Calculated properties

tantalum trialuminide (TaAl<sub>3</sub>) (I4/mmm, no. 139), D0₂₂ lattice at a fixed pressure of 4 GPa, sheared on the (001) plane along [010], other stress components relaxed, stress and strain referenced to the compressed state
functional: GGA-PBEsol
remark: not checked against measurements; in r2SCAN an instability sets in before the peak
theoretical strength in shear τ<sub>th</sub> (first local maximum of the Cauchy stress): 19.8 GPa
engineering shear strain γ<sub>m</sub> corresponding to the stress maximum: 28 %